First-principles data

compound	symmetry	method	result
Ca3Ga3Si2	#63	r²SCAN	average Bader charge of Ca 1.37 e; average Bader charge of Ga -0.65 e; average Bader charge of Si -1.09 e
calcium scandate	#227	r²SCAN	average Bader charge of Ca 1.57 e; average Bader charge of Sc 2.08 e; average Bader charge of O -1.43 e